Calculated properties

Crystal	Case	Theory	Remark	Initial-state contribution to the Zn 1s binding energy shift from the average over Zn atoms in the defect-free film [eV]	Change in the atom's initial-state Zn 1s binding energy on introducing the defect [eV]
amorphous InGaZnO4 cooled from the melt at 270 K/ps	Zn atom (neighbours O at 1.97, 2.01, 2.06 and 2.08 Å; nearest metal Ga at 2.84 Å; 2.54 Å from the defect) at an O vacancy (charge +2; the missing O was bonded to 2 In and 2 Zn; nearest metals In at 2.4 Å, Zn at 2.4 Å, In at 2.4 Å, Zn at 2.5 Å and Zn at 3.2 Å)	DFT-r2SCAN	not checked against measurements; a learned potential made the glass; without the cell's charged background, about 0.2 eV higher per unit of positive charge; with the core hole its sign may differ	0.72	0.37